Calculated properties

Formula & Space group & Case & Theory & Strain energy [meV atom⁻¹] & ⟨σ$_∥$⟩ (tension positive) [GPa] \\
\hline
orthorhombic SbSeI & Pnma & +2.4% biaxial strain in the (100) plane & PET-OMAD-S+D3(BJ) (machine-learned potential) & 4.517 & 1.044 \\